PBE+U predicts that H₂InFeO₄ (space group Pm) (remark: doubtful) has an electron effective mass m* of 4.97 m0.

SCAN gives cerussite (lead carbonate) (lattice parameters set to CaCO₃ values) an electron effective mass m* of 0.48 m0.

DFT (LDA) predicts that GaAl3B2As6 (space group Cm) (-1.5% biaxial strain in the (001) plane, other dimensions held) has an electron effective mass m* of 0.24 m0.

PW91 gives Li₂ZnO₂ (space group P2₁/c) an electron effective mass m* of 0.49 m0.

DFT (PBE) gives ScAl₄BN₆ (space group P3m1) (lattice parameters set to YAl₄BN₆ values) an electron effective mass m* of 1.45 m0.

DFT (PBEsol) predicts that BiIn2GaSe6 (space group R3) has an electron effective mass m* of 0.22 m0.

DFT (PBE) gives thallium lead iodide (space group Cmcm) (+3% [001]/[100] shear strain) an electron effective mass m* of 0.37 m0.

DFT (PBE) predicts that PbSrHf₂O₆ (space group Fm-3m) has an electron effective mass m* of 0.37 m0.

DFT (PBE) predicts that WCrO₆ (space group Cmm2) (+1.8% [010]/[001] shear strain) (remark: doubtful) has an electron effective mass m* of 1.02 m0.

revPBE+D3(BJ) gives NaBr (space group Fm-3m) (on the lattice of AgBr) an electron effective mass m* of 0.31 m0.

DFT (PBE) gives tantalum pentoxide (space group Pmm2) (+1% equibiaxial strain in (001)) an electron effective mass m* of 0.57 m0.

DFT (r2SCAN) predicts that ilmenite-type MgGeO3 (space group R-3) has an electron effective mass m* of 0.37 m0.